PBEsol gives SrTaO3 (space group I4/mcm) (uniaxially strained by +1% along [110]) a DOS near EF (about ±0.2 eV) of 0.241 states/eV per atom, an energy difference ΔE with respect to the unstrained lattice of 1.191 meV per atom and a σ (uniaxial, tension positive) of 3.128 GPa.

LDA predicts that rock-salt HgO (starting from the halite prototype) has a calculated electronic band gap of 0.00 eV. In experiments on HgO (montroydite, Pnma), the band gap is 1.9 eV.

SevenNet-0 (machine-learned potential) predicts that Pb2SnS3 (space group Immm) (started as Immm) has a cell volume per atom of 26.4 A^3/atom.

r²SCAN gives ordered Sr0.25Ca1.75Ni (space group P1) (+1.5% (100) biaxial strain) a longest Ni–neighbour distance in the first coordination sphere of 2.326 Å and a (100) out-of-plane strain of -0.913 %.

MACE-MPA-0 (machine-learned potential) predicts that LiNbS3 (space group R-3) has a lowest optical phonon frequency at Γ (imaginary shown as negative) of 63.19 cm^-1.

PBEsol gives MgAg2SiTeSe3 (space group Cm) an E_f of -0.40 eV per atom.

PBEsol predicts that AuIn4P2 (space group C2/m) (on the lattice of AuSn4P2) has a calculated electronic band gap of 0.00 eV.

AM05 gives HfTa2TiO8 (space group P2/m) a total magnetic moment per atom of 0.12 μB/atom.

TPSS predicts that TiCo6Ge6 (space group P6/mmm) (uniaxial ε_[0001] = -2.25%, ε⊥ = 0) has a DOS near EF (about ±0.4 eV) of 0.669 states/eV per atom.

HSE06+D3(BJ) gives C5H2BrI2N (space group P21/c) a calculated minimum direct band gap of 3.940 eV.

LDA predicts that Mo4RhPt (space group F-43m) has a cell volume per atom of 15.1 A^3/atom.

SevenNet-l3i5 (machine-learned potential) predicts that SrNiPdSi (space group R3m) has a bulk elastic modulus of 73 GPa.

r²SCAN gives NiAg5In4 (space group C2/m) (-1.2% (001) biaxial strain) a DOS near EF (about ±0.2 eV) of 0.399 states/eV per atom, an energy difference ΔE with respect to the unstrained lattice of 1.789 meV per atom and a direction-averaged in-plane stress σip (positive for tension) of -1.212 GPa.

r²SCAN predicts that Ag3InSe2 (space group R32) has a crystallographic density Dx of 7.413 g/cm^3, a mean nearest-neighbour distance of 2.817 Å, an a-axis lattice constant of 6.534 Å, a c of 10.84 Å and a mean distance between the indium site and the 2 closest atoms of 3.057 Å.

LDA predicts that HfTaSnTe6 (space group P3m1) (+1% uniaxial strain along [11-20]) has a DOS near EF (about ±0.2 eV) of 0.520 states/eV per atom.

WC predicts that NbIr (space group Pmma) has a calculated electronic band gap of 0.00 eV. When NbIr (phase not stated) is measured, the band gap is 0 eV (a metal, no gap).